Simulation summary

formula & space group & system & functional & minimum over k of E$_c$(k) − E$_v$(k) in r2SCAN-based G0W0 [eV] & E$_g$,dir − E$_g$ (G0W0 on r2SCAN) [eV] \\
\hline
MgCa$_2$O$_3$ & P$\bar{3}$m1, no. 164 & start: r²SCAN & G₀W₀@r2SCAN & 6.94 & 0.00 \\
CaC2-type BaO$_2$ & - & start: r²SCAN & G₀W₀@r2SCAN & 4.74 & 0.00 \\
Y$_2$TeSe$_2$ & Immm, no. 71 & start: r²SCAN & G₀W₀@r2SCAN & 3.02 & 0.41 \\
Rb$_2$Te$_5$ & C2/m, no. 12 & start: r²SCAN & G₀W₀@r2SCAN & 1.21 & 0.26 \\
Nb$_4$Ti$_3$Sr$_2$O$_{18}$ & P2$_1$/c, no. 14 & - & G₀W₀@r2SCAN & 4.75 & 0.08 \\
SnZrO$_4$ & P2/c, no. 13 & start: r²SCAN & G₀W₀@r2SCAN & 5.80 & 0.09 \\
VAgRb$_2$Se$_4$ & Fddd, no. 70 & start: r²SCAN & G₀W₀@r2SCAN & 2.42 & 0.12 \\
SnCa$_3$Se$_4$ & P4/mmm, no. 123 & start: r²SCAN & G₀W₀@r2SCAN & 0.98 & 0.00 \\
Mg2CdZn2Te5 & I-4m2 & start: r²SCAN & G₀W₀@r2SCAN & 2.70 & 0.00 \\
In$_2$SrSe$_2$S$_2$ & Cccm, no. 66 & start: r²SCAN & G₀W₀@r2SCAN & 3.41 & 0.07 \\
CdInPS & R3m & start: r²SCAN & G₀W₀@r2SCAN & 1.64 & 0.00 \\
sodalite-type Al$_6$Ca$_4$O$_{13}$ & - & start: r²SCAN & G₀W₀@r2SCAN & 6.75 & 0.00 \\